Simulation summary

Compound & Symmetry & Theory & Bulk resistivity at room temperature [μΩ·cm] \\
\hline
ZrIr₇ & No. 225 & PBEsol & 9 \\